Computed values

| compound | symmetry | system | method | remark | result |
|---|---|---|---|---|---|
| wolframite-type gallium tantalate | - | +2.4% biaxial strain in the (001) plane | r2SCAN | without LO-TO splitting | highest Γ-point phonon frequency 811 cm^-1 |
| Sc4AsSbBi2 | P2/m | - | LDA | - | mean density of states in a window of roughly ±0.2 eV centred on EF 0.202 states/eV per atom |